Within HSE12s, monoclinic C2MgN2Se2 in P2_1/c is found to have a theoretical minimum direct band gap of 4.459 eV. Na2SrSiSe4 in I-42m was studied in WC, where its theoretical minimum direct band gap equals 2.435 eV.